DFT results

Crystal; System; Theory; Remark; Frequency of the lowest of three localized F vibrations with the host held fixed [cm^-1]; Middle of the three F normal-mode frequencies in a rigid host [cm^-1]; F vibrational frequency (frozen host, highest of three modes) [cm^-1]
an extra F atom in amorphous Ti35Si22N43; in one cell, at the most stable site, with nearby atoms Ti 2.01, Ti 2.02, Si 2.32 Å away; DFT-r2SCAN; a learned potential made the glass; 194; 378; 437
an extra F atom in amorphous MoN; in one cell, at the most stable site, with nearby atoms Mo 2.14, Mo 2.16, N 2.53 Å away; DFT-r2SCAN; a learned potential made the glass; 238; 256; 414